Crystal & System & Functional & Remark & Result \\
\hline
(2×1)-reconstructed Si$_{0.5}$Ge$_{0.5}$(100) surface with each dimer atom terminated by one hydrogen atom & etch step (*Si)Si(OH)3 + H2O(g) → *SiH + Si(OH)4(g) (H2O breaking the last Si-Si back bond; once the site has reacted with 2 H2O), Si–O = 1.63/1.64/1.65 Å and Si–Si = 2.36 Å at the reacting Si before scission of its 2.36 Å bond, 1.22 nm² supercell & HSE06-D3(BJ)//r²SCAN+rVV10 with a CCSD(T) cluster correction & r2SCAN+rVV10 missed its lab check on barriers; one random arrangement of the alloy & reaction barrier measured from the adsorbed initial state 1.57 eV; energy of the transition state with respect to the infinitely separated reactants 1.16 eV \\
dried amorphous SiO2, with strained, exposed Si and 1.4 free OH per nm² & reaction GeCl4 → GeCl3* + Cl*, 1.45 nm² cell & rev-vdW-DF2//r²SCAN+rVV10 & r2SCAN+rVV10 missed its lab check on barriers; one patch of a glass that a learned potential made; the slab has a lower form & energy barrier with respect to the adsorbed state 0.50 eV; energy of the transition state with respect to the separated reactants 0.01 eV \\
Ti(0001) with 0.8 I/nm² on the terrace & etch step *TiI + *I → TiI2(g) (the Ti is an adatom, and takes I from the terrace), surface unit cell of 1.19 nm² & r²SCAN+rVV10 & not checked against measurements; r2SCAN+rVV10's magnetism here may be an artefact; the saddle may be that of another motion & barrier height 0.10 eV; reverse barrier from the adsorbed products 0.06 eV \\
Si(100)-(2×1):Br with one Br per dimer atom & etch step (*Si)2(*SiBr)SiBr + HCl(g) → (*Si)2SiBrCl + *SiHBr (HCl breaking the Si-Si dimer bond), 1.18 nm² supercell & HSE06-D3(BJ)//r²SCAN+rVV10 & r2SCAN+rVV10 missed its lab check on barriers & reaction barrier measured from the adsorbed initial state 2.17 eV; energy of the transition state with respect to the infinitely separated reactants 1.96 eV; energy barrier for the reverse reaction 1.56 eV; effective barrier (largest energy rise from an earlier to a later state along the pathway) 2.17 eV \\